Computed values

At the HSE06-D3(BJ)//r²SCAN+rVV10 with a ωB97M-V cluster correction level, the etch step (*Si)2(*SiCl)Si• + ClF3(g) → (*Si)2(*SiCl)SiF + ClF2(g) (the dangling bond taking F from ClF3) on (2×1)-reconstructed Si(100) surface with each dimer atom capped by a single Cl (1.18 nm² cell) (remark: r2SCAN+rVV10 missed its lab check on barriers; a structure isn't fully relaxed; no saddle was found; other bonds change too; semilocal DFT tends to lower or remove radicals' barriers) shows a largest forward energy span between any two states of the reaction profile, including desorption of 2.87 eV. According to RPBE//r²SCAN+rVV10, the etch step (*CH2)(*O)2SiF + HF(g) + H2O(g) → (*CH2)(*O)SiF2 + *OH + H2O(g) (HF breaking the Si-O back bond, with H2O as the proton's relay; CH2 in place of one of the site's O neighbours) on α-cristobalite SiO2(101) surface with 4.9 single silanols/nm² (1.63 nm² cell) (remark: r2SCAN+rVV10 missed its lab check on barriers; a better way to the gas may need less) has a largest forward energy span between any two states of the reaction profile, including desorption of 1.87 eV. According to HSE06-D3(BJ)//r²SCAN+rVV10, the etch step *Hf + *OH + HF(g) → *Hf-F + H2O(g) (HF turning OH into H2O) on hydroxylated monoclinic HfO2(001), with 7.6 bridging OH per nm² (1.06 nm² cell) (remark: not checked against measurements; a better way to the gas may need less; the barrier may be largely the molecule's release from another site) has an effective activation energy Ea,eff (largest uphill climb from any state to a later one, desorption included) of 0.60 eV. According to r²SCAN+rVV10 on rescaled rev-vdW-DF2 geometries, outward N diffusion at Mo(111) (1.9 N atoms/nm², from its most stable site 2.15 to 4.3 Å deep to that up to 2.15 Å deep) has an overall electronic energy barrier (w/o ZPVE) of 1.27 eV. According to r²SCAN+rVV10, the etch step *IrCl2 + *Cl → IrCl3(g) (the Ir is an adatom, and takes Cl from the terrace) on Ir(111) whose terrace holds 5.9 Cl atoms per nm² (1.02 nm² cell) (remark: not checked against measurements; the open-shell product is less sure) has an effective activation energy Ea,eff (largest uphill climb from any state to a later one, desorption included) of 4.51 eV. At the r²SCAN+rVV10 on rescaled rev-vdW-DF2 geometries level, penetration of atomic hydrogen into the silicon-terminated (111) surface of CoSi2 (2.0 H atoms/nm², from its most stable site up to 2.58 Å deep to that 2.58 to 5.16 Å deep) (remark: not checked against measurements; the thin clean slab is slightly more stable with its upper planes slid) shows an overall electronic energy barrier (w/o ZPVE) of 0.30 eV.